First-principles data

V2MnCo3Si2 (Pn-3m, No. 224) by DFT-r2SCAN => enthalpy of formation -0.4 eV atom⁻¹
MnZn2 (I4/mmm, No. 139) by DFT-r2SCAN => enthalpy of formation -0.1 eV atom⁻¹
Ta2O4(CO3) (C2/c) by r²SCAN+rVV10 => enthalpy of formation -2.5 eV atom⁻¹
Ca5VP4 (C2/m, No. 12) by DFT-r2SCAN => enthalpy of formation -1.2 eV atom⁻¹